Simulation summary

compound, case, method, remark, thermochemical threshold at 0 K [eV]
gas-phase dissociative ionization e⁻ + SiF4(PMe3) → SiF4 + PMe3⁺ + 2 e⁻, -, PBE0-D3(BJ)//ωB97X-D3(BJ), not checked against measurements, 7.89
the gas-phase dissociative ionization e⁻ + ZnMe2(NMe3) → ZnMe(NMe3)⁺ + CH3 + 2 e⁻, -, r2SCAN-D4//ωB97X-D3(BJ), not checked against measurements, 7.70
free-electron attachment to vapor-phase COBr2 releasing one bromine atom and leaving COBr⁻ as a loosely bound adduct of its fragments, -, ωB97M-V//ωB97X-D3(BJ), not checked against measurements, -1.23
gas-phase dissociative electron attachment e⁻ + HfCp2Br2 → HfCpBr2⁻ + Cp, -, B2GP-PLYP-D3(BJ)//ωB97X-D3(BJ), not checked against measurements; a ground state's spin is unsure, 3.35
electron-impact cracking of ZnHF gas to ZnH⁺ + F + 2e⁻, -, B2GP-PLYP-D3(BJ)//ωB97X-D3(BJ), not checked against measurements, 13.33
gas-phase dissociative electron attachment e⁻ + Hf(tBu)Cl3 → Hf(tBu)Cl2⁻ + Cl, -, r2SCAN-D4//ωB97X-D3(BJ), not checked against measurements, 4.69
electron-impact dissociative attachment of LuOF gas forming LuO and F⁻, -, r2SCAN-D4//ωB97X-D3(BJ), not checked against measurements, 2.48
electron-impact cracking of C2F3 gas to C2F2⁺ + F + 2e⁻, parent molecule: trifluorovinyl radical, PBE0-D3(BJ)//ωB97X-D3(BJ), not checked against measurements, 14.14